Within rev-vdW-DF2, Al(CH3CH(CH2)CH3)3 adsorbed on Al-terminated RuAl(100) precovered with 2.5 (Cp) per nm² (1.61 nm² cell) is found to have a longest Al-C bond length within the adsorbate of 2.02 Å and a longest C-C bond length within the adsorbate of 1.54 Å.